Computed values

r²SCAN+rVV10 predicts that the potassium dysprosium sulfide KDyS$_2$ in R-3m has a mean phonon frequency (K) of 132 cm-1, a mean phonon frequency (Dy) of 108 cm-1 and a mean phonon frequency (S) of 226 cm-1.
r2SCAN meta-GGA predicts that ordered AlAs$_{0.5}$P$_{0.5}$ in P-4m2 has a mean phonon frequency (Al) of 307 cm-1, a mean phonon frequency (As) of 181 cm-1 and a mean phonon frequency (P) of 299 cm-1.
r²SCAN+rVV10 gives vacancy-ordered double perovskite Rb2TeCl6 in Fm-3m a mean phonon frequency (Rb) of 55 cm-1, a mean phonon frequency (Te) of 145 cm-1 and a mean phonon frequency (Cl) of 138 cm-1.
r²SCAN+rVV10 predicts that ordered W$_{0.25}$Mo$_{0.75}$Se$_2$ in P-6m2 has a mean phonon frequency (W) of 166 cm-1, a mean phonon frequency (Mo) of 233 cm-1 and a mean phonon frequency (Se) of 193 cm-1.
r²SCAN+U gives the calcium manganese oxide CaMn$_7$O$_{12}$ in Im-3 a mean phonon frequency (Ca) of 164 cm-1, a mean phonon frequency (Mn) of 277 cm-1 and a mean phonon frequency (O) of 396 cm-1.
r2SCAN meta-GGA predicts that Na$_5$Tm$_4$Si$_4$O$_{16}$F in I-4 has a mean phonon frequency (Na) of 182 cm-1, a mean phonon frequency (Tm) of 140 cm-1, a mean phonon frequency (Si) of 605 cm-1, a mean phonon frequency (O) of 477 cm-1 and a mean phonon frequency (F) of 273 cm-1.
r²SCAN+rVV10 gives Ba$_4$As$_2$Se in Fd-3m a mean phonon frequency (Ba) of 81 cm-1, a mean phonon frequency (As) of 116 cm-1 and a mean phonon frequency (Se) of 95 cm-1.
r2SCAN meta-GGA predicts that GaSnAsO$_6$ in P-31c has a mean phonon frequency (Ga) of 251 cm-1, a mean phonon frequency (Sn) of 201 cm-1, a mean phonon frequency (As) of 321 cm-1 and a mean phonon frequency (O) of 507 cm-1.
r2SCAN meta-GGA gives D022 TaPd$_3$ in I4/mmm a mean phonon frequency (Ta) of 114 cm-1 and a mean phonon frequency (Pd) of 154 cm-1.
r2SCAN meta-GGA predicts that LiCa$_3$SbO$_6$ in R-3c has a mean phonon frequency (Li) of 278 cm-1, a mean phonon frequency (Ca) of 220 cm-1, a mean phonon frequency (Sb) of 252 cm-1 and a mean phonon frequency (O) of 395 cm-1.
r²SCAN+U gives BiCrSnO6 in P42nm a mean phonon frequency of 373 cm-1, a Debye temperature of the mean phonon frequency of 715 K, a widest phonon gap of 94 cm-1, a zero point energy of 69.4 meV/atom and an isochoric specific heat at 298 K of 0.354 J/(g K).
r²SCAN+U gives HoFeO3 in Pnma a mean phonon frequency (Ho) of 131 cm-1, a mean phonon frequency (Fe) of 262 cm-1 and a mean phonon frequency (O) of 422 cm-1.
r²SCAN+rVV10 predicts that Hg$_3$HfSe$_2$Cl$_6$ in P2$_1$/c has a mean phonon frequency (Hg) of 71 cm-1, a mean phonon frequency (Hf) of 120 cm-1, a mean phonon frequency (Se) of 169 cm-1 and a mean phonon frequency (Cl) of 161 cm-1.
r²SCAN+rVV10 gives BaLaCuTe$_2$Se in Cmcm a mean phonon frequency (Ba) of 79 cm-1, a mean phonon frequency (La) of 111 cm-1, a mean phonon frequency (Cu) of 90 cm-1, a mean phonon frequency (Te) of 100 cm-1 and a mean phonon frequency (Se) of 130 cm-1.
r2SCAN meta-GGA gives KCaBe$_2$(BO$_3$)$_2$F in P-31c a mean phonon frequency (K) of 153 cm-1, a mean phonon frequency (Ca) of 215 cm-1, a mean phonon frequency (Be) of 668 cm-1, a mean phonon frequency (B) of 918 cm-1, a mean phonon frequency (O) of 520 cm-1 and a mean phonon frequency (F) of 285 cm-1.
r²SCAN+U gives the barium cobalt ruthenium oxide Ba$_2$CoRuO$_6$ in C2/m a mean phonon frequency (Ba) of 100 cm-1, a mean phonon frequency (Co) of 278 cm-1, a mean phonon frequency (Ru) of 265 cm-1 and a mean phonon frequency (O) of 405 cm-1.